Computed values

compound & symmetry & system & method & calculated energy gap [eV] \\
\hline
TiPtSi (titanium platinum silicide) & F$\bar{4}$3m & -2.4% equibiaxial strain in (001) & revPBE & 0.77 \\